| compound | experiment | method | theoretical band gap [eV] |
|---|---|---|---|
| cubic CABB | band gap = 2.19 eV (double perovskite) | r²SCAN | 1.65 |